Computed values

Mn2FeAs (F-43m), neutral Mn vacancy (next to 4 As and 4 Mn), 32-atom cell by optB88-vdW (remark: doubtful) => average DOS within approximately ±0.4 eV of the Fermi level 0.713 states/eV per atom, spin polarization P close to the Fermi level 72.63 %, net spin magnetization integrated over the cell 22.98 Bohr magnetons, highest spin moment of any atom 2.837 Bohr magnetons
TaPd(1 0 1) (P4/mmm), 11.5 Å film by SevenNet-0 (machine-learned potential) => surface formation energy 1.70 J/m²
YGe2TaO8 (I-4m2) by r2SCAN => calculated width of the largest electronic gap close to EF 4.116 eV, calculated highest occupied to lowest unoccupied eigenvalue gap 4.116 eV
Ti3Se2S3Te (P1) by PET-OMat-S (machine-learned potential) (remark: doubtful: it includes the strain energy of another functional's geometry) => enthalpy of formation -1.13 eV atom⁻¹
WMoS3Se, vanadium incorporated on the W sublattice in a sheet, 1 in 6 by PBEsol => calculated width of the largest electronic gap close to EF 1.684 eV, calculated highest occupied to lowest unoccupied eigenvalue gap 0.000 eV
Pt2NiIn4 (R-3m) by LDA (remark: doubtful: it includes the strain energy of another functional's geometry) => enthalpy of formation -0.24 eV atom⁻¹
Rb2TeSe2(1 1 0) (Cmc21), 12.7 Å film by MS0 => calculated electronic band gap 1.57 eV
Sr2CrNbO6 (Fm-3m) by HSE06 (remark: not the ground state) => shear modulus (VRH average) 112.9 GPa, Hill-averaged Young's modulus 280.8 GPa, stiffness matrix element C11 351.8 GPa, stiffness matrix element C12 97.78 GPa, stiffness matrix element C44 104.4 GPa, highest spin moment of any atom 2.799 Bohr magnetons